Computed values

According to PBEsol on HSE06 geometries, an Os$_\text{Si}$ center in β-silicon nitride (charge +2, spin 1, about Cs symmetry, nucleus: Si with 4 N at 1.70 to 1.79 Å, 3.17 Å from the atom with the most spin) (remark: the ground state is unsure) has a net unpaired spin inside the atomic Voronoi polyhedron of 0.006 electrons. At the PBEsol on rescaled r²SCAN geometries level, trimolybdenum silicide (No. 223) (remark: not checked against measurements) shows a bulk ballistic conductance per unit area along [110] at 300 K of 0.771 ×10¹⁵ S/m². At the harmonic transition-state theory on optB88-vdW//rev-vdW-DF2 level, the reaction RhO(Cp)* → Rh(Cp)* + O* on Rh(100) (remark: the same calculation in rev-vdW-DF2 missed its lab check on barriers; a bond is so stretched that an adsorbate may be little more than its pieces; the barrier may be far too high, as the path may not begin at the reactant's lowest pose) shows a log10 of the forward rate constant in s⁻¹ at 200 °C of 5.3, a log10 of the forward rate constant in s⁻¹ at 300 °C of 6.6 and a log10 of the forward rate constant in s⁻¹ at 400 °C of 7.5. At the DD-PBE0 on HSE06 geometries level, Ni on Hf's site in HfSiO4 (I41/amd) (charge -1, spin 3/2, about Cs symmetry, nucleus: Si with 4 O at 1.62 Å, 2.82 Å from the atom with the most spin) shows a net unpaired spin inside the atomic Voronoi polyhedron of -0.001 electrons. At the HSE06 level, cation-codoped polar orthorhombic Hf$_{0.5}$Zr$_{0.5}$O$_{2}$ containing Sr (6.25% of cation sites) and Nb (12.5% of cation sites) (zero stress, one Hf$_{13}$Zr$_{13}$Nb$_{4}$Sr$_{2}$O$_{64}$ special quasirandom structure (SQS)) (remark: not checked against measurements) shows an a-axis lattice constant of 5.283 Å, a b-axis lattice parameter of 5.057 Å and a c-axis lattice parameter of 5.111 Å. According to r2SCAN, Bi migration by the vacancy mechanism in CuAl2 (I4/mcm) (on Al's site, paired with a vacancy of Al) (remark: not checked against measurements; an upper bound; activation energies built on it missed their lab check) has an E$_{m}$ along [001] of 1.10 eV, an upper bound on the migration barrier within the (110) plane of 1.23 eV, an upper bound on the 3D migration barrier of 1.31 eV and a highest saddle-point energy for solute jumps, relative to the most stable solute–vacancy pair of 0.81 eV. At the transition-state theory with Eckart tunneling on ωB97M-V//ωB97X-D3(BJ) level, the abstraction reaction WO$_{2}$Cl$_{2}$ + GeH$_{3}$ → WO$_{2}$Cl + GeH$_{3}$Cl in the gas phase (remark: not checked against measurements; strong spin-orbit coupling is left out) shows a log10 rate constant (cm3 molecule-1 s-1, 100 °C, high-P limit) of -15.7, a log10 rate constant (cm3 molecule-1 s-1, 200 °C, high-P limit) of -15.2, a log10 rate constant (cm3 molecule-1 s-1, 300 °C, high-P limit) of -14.9 and a log10 rate constant (cm3 molecule-1 s-1, 400 °C, high-P limit) of -14.6. At the r2SCAN level, an O atom (bonded to 1 In, 1 Ga and 1 Zn; 3.28 Å from the defect) at an O vacancy holding two H (charge 0; as two H on metals; the missing O was bonded to 2 In, 1 Ga and 1 Zn; nearest metals In at 2.0 Å, Ga at 2.3 Å, Zn at 2.6 Å, In at 2.6 Å and Zn at 3.5 Å) in amorphous InGaZnO4 of low density (4.75 g/cm³) (remark: such values missed their lab check; a learned potential made the glass; includes a lasting rearrangement of the glass) shows a ¹⁷O C_Q of 5.71 MHz and an EFG tensor asymmetry of 0.23. At the HSE06 level, an O$_\text{i}$-S$_\text{Ge}$ pair in alpha-germanium (expt. lattice, q = +1, sym. Cs) (remark: the cell may be too small) shows an average O–Ge bond length (2 bonds of the defect O, 64-site supercell, single k-point) of 1.757 Å and an average S–Ge bond length (2 bonds of the defect S, 64-site supercell, single k-point) of 2.390 Å. At the r2SCAN level, an Y$_\text{Zr}$-C$_\text{O}$ pair in monoclinic zirconium dioxide (No. 14) (charge +3, on the O site with 3 Zr at 2.05 to 2.16 Å, atom: Y with 6 O at 2.12 to 2.30 Å, part of the defect) shows a ground-state q$_{Bader}$(Y) of 2.22 e. At the HSE06 (partly with r²SCAN force constants) + T-matrix level, a Pb$_\text{Mg}$ center in magnesia (No. 225) (electrically neutral) (remark: not checked against measurements) shows a ν$_{res}$, lowest resonant scattering frequency of phonons, sharp or broad, from phase shifts of 3.0 THz. At the TASK level, defect complex of an aluminum vacancy and an added hydrogen atom near the a-Al$_{2}$O$_{3}$/a-InGaZnO$_{4}$ heterointerface (1.8 Å into the a-Al$_{2}$O$_{3}$ from interface 1) (remark: one site in one model; one charge is only metastable; the glass itself may hold the carrier; the same calculation in HSE06 missed its lab check) shows a thermodynamic charge-state transition energy (-1/-2) measured from the valence band top of amorphous InGaZnO$_{4}$ of 0.11 eV. At the rev-vdW-DF2 level, CpH adsorbed on Al-terminated NiAl(100) shows a shortest interfacial C–Al bond, adsorbate C to surface Al of 2.03 Å and a max. C-C bond length (adsorbate) of 1.57 Å. At the ωB97M-V/SMD//B3LYP-D4 level, the aqueous oxidation of the Ge-Si bond of GeH(OH)2-SiH3 (a cluster model of SiGe) by H2SO5 (3 further explicit waters, etchant at 1 mol/L, its parts already together, multistep oxidation) (remark: this method missed its lab check) shows an electronic energy change from the isolated reactants to the product complex of -513.4 kJ/mol. At the r²SCAN on r²SCAN+rVV10 geometries level, a freestanding (001)-oriented monoclinic HfO$_{2}$ (P21/c) thin film with a thickness of 6 cation layers (bare 2×1 supercell of 53 Å² with 1 Ti substituting for Hf, dopants in the surface cation layer) (remark: not checked against measurements; includes a lasting rearrangement of the host) shows an energy of solution of rutile TiO$_{2}$ with formation of monoclinic HfO$_{2}$ of -0.590 eV per Ti and a doping-induced change in the vacuum level difference (dopant-side surface minus opposite surface) of 0.37 eV. At the r2SCAN level, Sb_i in amorphous AlN (charge state q = 0, lowest-energy site per supercell, averaged over supercells) (remark: this method missed its lab check; a learned potential made the glass; charge or spin leaves the guest in some cells) shows a nearest-neighbour distance from Sb of 2.12 Å. According to r²SCAN + T-matrix, a Ta$_\text{Ga}$ center in monoclinic gallium(III) oxide (defect with net charge +2 on a six-coordinate (octahedral) Ga site) (remark: not checked against measurements; the defect's scattering is probably a little low; a charged defect's resonance can depend on the cell's size) has a ν$_{res}$, lowest resonant scattering frequency of phonons, sharp or broad, from phase shifts of 2.3 THz. At the rev-vdW-DF2 level, Al(N(CH3)2)2(acac) adsorbed on Al/Cu-terminated η2-CuAl(001) (axes b < c < a) (acac: acetylacetonate) (remark: this method missed its lab check) shows an E$_{ads}$ (negative if bound) of -3.17 eV and a ΔE$_{f}$ (vs. Al(s), CH$_{4}$(g), H$_{2}$O(g), NH$_{3}$(g), H$_{2}$(g)) of 3.63 eV. At the LAK on r²SCAN geometries level, an O atom (bonded to 3 Ga; 3.63 Å from the defect) at interstitial H (charge -1; as a hydroxyl; nearest metals Ga at 2.3 Å, Ga at 2.5 Å, Ga at 2.6 Å, Ga at 2.7 Å and Ga at 2.7 Å) in a-In-Ga-O (cation ratio In:Ga = 1:5) (remark: such values missed their lab check; a learned potential made the glass; metals trap two of the electrons, and in HSE06 such forms are almost never as stable as charge +1; includes a lasting rearrangement of the glass) shows a ¹⁷O C_Q of 6.70 MHz. According to transition-state theory with Eckart tunneling on PW6B95-D3(BJ)//ωB97X-D3(BJ), the gas-phase ligand exchange Rh(hfac)(CO)2 + BH3 → RhH(CO)2 + BH2OC(CF3)(CHC(CF3)(O)) (hfac: hexafluoroacetylacetonate) (remark: not checked against measurements; one step's saddle wasn't found in DFT; overstated, as the saddle lies below the reactants) has a log10 rate constant (cm3 molecule-1 s-1, 100 °C, high-P limit) of -9.7, a log10 rate constant (cm3 molecule-1 s-1, 200 °C, high-P limit) of -10.4, a log10 rate constant (cm3 molecule-1 s-1, 300 °C, high-P limit) of -10.9 and a log10 rate constant (cm3 molecule-1 s-1, 400 °C, high-P limit) of -11.2. According to r2SCAN, cleavage along a (111) plane doped with Ru at Cu sites in copper (No. 225) (Ru coverage 6.03 atoms nm⁻² or 1 per 3 primitive 1×1 cells, no net cell charge, cleavage through a 2.06 Å interlayer gap) (remark: not checked against measurements) has an energy per unit cross-sectional area to cleave into two relaxed surfaces of 3.28 J m⁻². At the r²SCAN with half a core hole level, an O atom (neighbours Ga at 1.88 Å (which has 4 O), Ga at 1.88 Å (4 O), Ga at 1.89 Å (5 O)) in a-In–Ga–Zn–O with cation ratio In:Ga:Zn = 2:3:1 (sample 3, generated by quenching, no defect introduced, smeared by 1 eV, energy axis anchored to the peak position measured for ZnO) (remark: not checked against measurements; a learned potential made the glass) shows a cross section at the 1st of 2 maxima in the O K-edge NEXAFS spectrum of 1.20 Mb and a X-ray absorption cross-section σ at the 2nd of 2 O K-edge peaks of 1.24 Mb. According to r2SCAN, In_i in amorphous Mo$_{2}$C (atom relaxed after insertion at the largest voids, unweighted mean over sites) (remark: a learned potential made the glass) has a q$_{Bader}$(In) at the lowest-barrier saddle point of 0.07 e, a Bader volume of In at the saddle point of the lowest-barrier hop of 17.1 Å3, a magnetic moment of In at the easiest hop's saddle of 0 μ_B and a nearest-neighbour distance of In at the saddle point of the lowest-barrier hop of 2.54 Å. According to r²SCAN ΔSCF on r²SCAN+rVV10 geometries, an F atom (in F4HO2W; bonded to W; accepting 2 H bonds from O; one of 4 alike) of the adsorbed product of the step O-WF5* + H2O2 → O-WF4(OOH)* + HF (earlier: WF6 binds at O-H and loses F as HF) on α-cristobalite SiO$_{2}$(101) with 4.9 Q³ silanols/nm² (surface coverage 0.61 nm⁻²) (remark: its lab check passed, but had no case like this; the product may have lower forms) has an E$_{B}$(F 1s) (adsorbate-free surface E$_{vac}$ = 0, calibrated to one experimental line) of 691.37 eV.